Cd2SeTe (space group R3m) by RPBE => energy difference ΔE with respect to the P3m1 phase -1.88 meV/atom
pyrite-type RuS2, at 9 GPa by DFT-r2SCAN => calculated energy band gap 0.87 eV; vs observed: RuS2 (laurite, Pa-3) at ambient pressure: band gap = 1.4 eV (approximate value)
VFeSr2O6 (space group P4/mmm), at 4 GPa by DFT-PBEsol => average volume per atom 10.8 Å³ per atom
SiO2 (space group Ima2), -0.8% biaxial strain in the (001) plane by HSE06@PBE => calculated energy band gap 7.45 eV; vs observed: unstrained SiO2 (quartz, P3121): band gap = 9.0 eV (approximate)